Crystal & Functional & Remark & High-frequency dielectric constant & Zero-frequency dielectric constant \\
\hline
amorphous GeSbSeS (atomic ratio Ge:Sb:Se:S = 20:22:43:15) & r2SCAN+rVV10 & a learned potential made the glass & 8.93 & 18.9 \\
amorphous B–O–Ba–Al (29.8 at.% B, 58.5 at.% O, 7.3 at.% Ba and 4.4 at.% Al) & r2SCAN+rVV10 & a learned potential made the glass & 2.50 & 6.58 \\
amorphous Si73Y27 oxynitride with 48% N & r2SCAN+rVV10 & a learned potential made the glass & 3.68 & 10.7 \\
amorphous Ti67W24Si9 oxide & r2SCAN+rVV10 & a learned potential made the glass & 4.47 & 19.3 \\
amorphous B$_{19.6}$Al$_{11.2}$Si$_{7.7}$O$_{61.5}$ & r2SCAN+rVV10 & a learned potential made the glass & 2.29 & 4.61 \\
amorphous Zn$_{17.4}$Ge$_{10.4}$In$_{7}$Al$_{6.6}$O$_{58.6}$ & r2SCAN+rVV10 & a learned potential made the glass & 3.61 & 12.2 \\
amorphous Si$_{23}$Ge$_{10.3}$O$_{66.7}$ & r2SCAN+rVV10 & a learned potential made the glass & 2.29 & 4.32 \\
amorphous GeSeS (atomic ratio Ge:Se:S = 16:54:30) & r2SCAN+rVV10 & a learned potential made the glass & 5.56 & 6.73 \\
amorphous Bi$_{20}$La$_{20}$O$_{60}$ & r2SCAN+rVV10 & a learned potential made the glass & 4.59 & 23.8 \\
amorphous Hf$_{21.7}$Ti$_{11.7}$O$_{66.7}$ & r2SCAN+rVV10 & a learned potential made the glass & 4.81 & 22.8 \\
amorphous Si–Zr–O–N (28.9 at.% Si, 8.1 at.% Zr, 40.9 at.% O and 22 at.% N) & r2SCAN+rVV10 & a learned potential made the glass & 3.36 & 8.33 \\
amorphous Si$_{23.9}$Al$_{7.4}$B$_{3.9}$O$_{64.8}$ & r2SCAN+rVV10 & a learned potential made the glass & 2.21 & 4.23 \\
amorphous Si:H (55 at.% Si and 45 at.% H, density 1.650 g/cm³) & r2SCAN+rVV10 & a learned potential made the glass & 6.84 & 7.97 \\
amorphous Ti$_{21.3}$Bi$_{5.8}$Te$_{7.2}$O$_{65.7}$ & r2SCAN+rVV10 & a learned potential made the glass & 5.24 & 28.2 \\
amorphous Zr–Al–O–N (24.6 at.% Zr, 15.7 at.% Al, 33.4 at.% O and 26.3 at.% N) & r2SCAN+rVV10 & a learned potential made the glass & 5.29 & 20.7 \\
amorphous Al$_{24.8}$Ca$_{6.9}$B$_{5.7}$Si$_{3.3}$O$_{59.3}$ & r2SCAN+rVV10 & a learned potential made the glass & 2.66 & 7.88 \\
amorphous Al$_{14.3}$La$_{12.1}$Hf$_{11.3}$O$_{62.3}$ & r2SCAN+rVV10 & a learned potential made the glass & 3.71 & 18.1 \\
amorphous Zn$_{14}$Ga$_{12.8}$W$_{6.6}$In$_{5.4}$O$_{61.2}$ & r2SCAN+rVV10 & a learned potential made the glass & 3.80 & 13.3 \\
amorphous Si$_{17.5}$P$_{10.5}$K$_{7}$O$_{64.9}$ & r2SCAN+rVV10 & a learned potential made the glass & 2.20 & 5.27 \\
amorphous GaGeSe (atomic ratio Ga:Ge:Se = 13:25:62) & r2SCAN+rVV10 & a learned potential made the glass & 6.95 & 11.5 \\
amorphous Ta85W15 oxide & r2SCAN+rVV10 & a learned potential made the glass & 4.07 & 20.3 \\
amorphous Si:H (57 at.% Si and 43 at.% H, density 1.769 g/cm³) & r2SCAN+rVV10 & a learned potential made the glass & 7.63 & 8.83 \\
amorphous Zn$_{28.3}$In$_{11}$Ga$_{6.4}$O$_{54.3}$ & r2SCAN+rVV10 & a learned potential made the glass & 4.29 & 13.8 \\
amorphous Si$_{18.5}$B$_{11.3}$Al$_{6.5}$O$_{63.7}$ & r2SCAN+rVV10 & a learned potential made the glass & 2.18 & 3.99 \\
amorphous Si$_{31.3}$Ge$_{2}$O$_{66.7}$ & r2SCAN+rVV10 & a learned potential made the glass; the cells have voids & 2.15 & 3.87 \\
amorphous Zr$_{20.3}$Si$_{13}$O$_{66.7}$ & r2SCAN+rVV10 & a learned potential made the glass & 3.59 & 14.0 \\
amorphous In74Mg26 oxide & r2SCAN+rVV10 & a learned potential made the glass & 4.21 & 14.3 \\
amorphous Al38Sn35In27 oxide & r2SCAN+rVV10 & a learned potential made the glass & 3.77 & 13.0 \\
amorphous Zn$_{27}$W$_{7.9}$Ge$_{4.8}$O$_{60.3}$ & r2SCAN+rVV10 & a learned potential made the glass & 3.88 & 13.9 \\
amorphous Ta$_{18.7}$Al$_{5.8}$Nb$_{3.7}$Si$_{2.4}$O$_{69.4}$ & r2SCAN+rVV10 & a learned potential made the glass & 3.96 & 15.5 \\
amorphous Hf–Sr–Y–O–N (20.7 at.% Hf, 15.5 at.% Sr, 3.6 at.% Y, 56 at.% O and 4.2 at.% N) & r2SCAN+rVV10 & a learned potential made the glass & 3.91 & 16.3 \\
amorphous Sn$_{16}$Ga$_{13.8}$Al$_{4.9}$Zn$_{2.6}$O$_{62.7}$ & r2SCAN+rVV10 & a learned potential made the glass & 3.84 & 12.5 \\